First-principles data

HSE06 on r2SCAN geometries run on amorphous indium gallium zinc oxide with an atomic ratio of In:Ga:Zn = 2:3:1, 24 In atoms, melt-quench model no. 7, without defects (remark: such values missed their lab check, which had only other elements; a learned potential made the glass) finished: mean absolute C_Q(¹¹⁵In) (all sites) = 202 MHz, mean absolute value of C_Q (e²qQ/h) for ¹¹⁵In in the 12 InO5 polyhedra = 221 MHz, mean absolute value of C_Q (e²qQ/h) for ¹¹⁵In in the 10 InO6 polyhedra = 189 MHz